Q: What does r²SCAN+rVV10 shifted to the HSE06 gap give for NpInTlCl6 in #102?
A: The calculated absorption threshold measured from the band-gap energy is 0.06 eV, the E_onset (direct absorption, α = 10/μm) is 2.61 eV, the direct optical absorption coefficient α at λ = 589 nm is 0.00 per μm and the limiting efficiency of a 0.5-micrometre-thick solar cell based on the direct absorption spectrum is 16.3 %.

Q: What does r²SCAN+rVV10 shifted to the HSE06 gap give for Pb5AgCl12 in #12?
A: The calculated absorption threshold measured from the band-gap energy is 0.01 eV, the E_onset (direct absorption, α = 10/μm) is 5.08 eV, the direct optical absorption coefficient α at λ = 589 nm is 1.8 per μm and the limiting efficiency of a 0.5-micrometre-thick solar cell based on the direct absorption spectrum is 23.2 %.

Task: estimate the r²SCAN+U shifted to the HSE06 gap result for Co4MgO8 in #12.
Answer: calculated absorption threshold measured from the band-gap energy 0.15 eV, E_onset (direct absorption, α = 10/μm) 2.82 eV, direct optical absorption coefficient α at λ = 589 nm 0.00 per μm and limiting efficiency of a 0.5-micrometre-thick solar cell based on the direct absorption spectrum 10.0 %

Task: estimate the r²SCAN shifted to the HSE06 gap result for HfBeSr2S5 in #36.
Answer: calculated absorption threshold measured from the band-gap energy 0.79 eV, E_onset (direct absorption, α = 10/μm) 3.63 eV, direct optical absorption coefficient α at λ = 589 nm 0.12 per μm and limiting efficiency of a 0.5-micrometre-thick solar cell based on the direct absorption spectrum 9.6 %

Task: estimate the r²SCAN+rVV10 shifted to the HSE06 gap result for Ag2MgSnSe4 in I-4.
Answer: calculated absorption threshold measured from the band-gap energy 0.13 eV, E_onset (direct absorption, α = 10/μm) 2.34 eV, direct optical absorption coefficient α at λ = 589 nm 6.9 per μm and limiting efficiency of a 0.5-micrometre-thick solar cell based on the direct absorption spectrum 30.2 %

Q: What does r²SCAN+rVV10 shifted to the HSE06 gap give for CeBaLiTe3 in #63?
A: The calculated absorption threshold measured from the band-gap energy is 1.34 eV, the E_onset (direct absorption, α = 10/μm) is 3.37 eV, the direct optical absorption coefficient α at λ = 589 nm is 0.075 per μm and the limiting efficiency of a 0.5-micrometre-thick solar cell based on the direct absorption spectrum is 4.3 %.

Q: What does r²SCAN+rVV10 shifted to the HSE06 gap give for LaBaSb2Te6 in #14?
A: The calculated absorption threshold measured from the band-gap energy is 0.51 eV, the E_onset (direct absorption, α = 10/μm) is 1.14 eV, the direct optical absorption coefficient α at λ = 589 nm is 60 per μm and the limiting efficiency of a 0.5-micrometre-thick solar cell based on the direct absorption spectrum is 7.8 %.

Task: estimate the r²SCAN+rVV10 shifted to the HSE06 gap result for PuIn3Y2Te6 in #12.
Answer: calculated absorption threshold measured from the band-gap energy 0.16 eV, E_onset (direct absorption, α = 10/μm) 0.79 eV, direct optical absorption coefficient α at λ = 589 nm 9.1 per μm and limiting efficiency of a 0.5-micrometre-thick solar cell based on the direct absorption spectrum 16.1 %

Task: estimate the r²SCAN shifted to the HSE06 gap result for ScSrS2F in #123.
Answer: calculated absorption threshold measured from the band-gap energy 0.60 eV, E_onset (direct absorption, α = 10/μm) 3.27 eV, direct optical absorption coefficient α at λ = 589 nm 0.00 per μm and limiting efficiency of a 0.5-micrometre-thick solar cell based on the direct absorption spectrum 5.3 %

Task: estimate the r²SCAN shifted to the HSE06 gap result for CuMgAs in #62.
Answer: calculated absorption threshold measured from the band-gap energy 0.18 eV, E_onset (direct absorption, α = 10/μm) 1.93 eV, direct optical absorption coefficient α at λ = 589 nm 19 per μm and limiting efficiency of a 0.5-micrometre-thick solar cell based on the direct absorption spectrum 10.2 %

Task: estimate the r²SCAN+rVV10 shifted to the HSE06 gap result for BiMnRb in #129.
Answer: calculated absorption threshold measured from the band-gap energy 0.09 eV, E_onset (direct absorption, α = 10/μm) 2.01 eV, direct optical absorption coefficient α at λ = 589 nm 17 per μm and limiting efficiency of a 0.5-micrometre-thick solar cell based on the direct absorption spectrum 29.4 %

Q: What does r²SCAN shifted to the HSE06 gap give for ordered Mg0.5Hg0.5S in #156?
A: The calculated absorption threshold measured from the band-gap energy is 0.02 eV, the E_onset (direct absorption, α = 10/μm) is 2.87 eV, the direct optical absorption coefficient α at λ = 589 nm is 4.3 per μm and the limiting efficiency of a 0.5-micrometre-thick solar cell based on the direct absorption spectrum is 27.1 %.

Task: estimate the r²SCAN shifted to the HSE06 gap result for BiY3S6 in #11.
Answer: calculated absorption threshold measured from the band-gap energy 0.22 eV, E_onset (direct absorption, α = 10/μm) 3.42 eV, direct optical absorption coefficient α at λ = 589 nm 0.00 per μm and limiting efficiency of a 0.5-micrometre-thick solar cell based on the direct absorption spectrum 6.1 %

Task: estimate the r²SCAN+rVV10 shifted to the HSE06 gap result for AlInSe3 in #36.
Answer: calculated absorption threshold measured from the band-gap energy 0.23 eV, E_onset (direct absorption, α = 10/μm) 2.92 eV, direct optical absorption coefficient α at λ = 589 nm 0.14 per μm and limiting efficiency of a 0.5-micrometre-thick solar cell based on the direct absorption spectrum 16.4 %

Task: estimate the r²SCAN+rVV10 shifted to the HSE06 gap result for UAgI6 in #162.
Answer: calculated absorption threshold measured from the band-gap energy 0.11 eV, E_onset (direct absorption, α = 10/μm) 1.81 eV, direct optical absorption coefficient α at λ = 589 nm 7.9 per μm and limiting efficiency of a 0.5-micrometre-thick solar cell based on the direct absorption spectrum 29.6 %

Task: estimate the r²SCAN+rVV10 shifted to the HSE06 gap result for KTlCdSe2 in C2/m.
Answer: calculated absorption threshold measured from the band-gap energy 0.36 eV, E_onset (direct absorption, α = 10/μm) 2.94 eV, direct optical absorption coefficient α at λ = 589 nm 0.00 per μm and limiting efficiency of a 0.5-micrometre-thick solar cell based on the direct absorption spectrum 13.7 %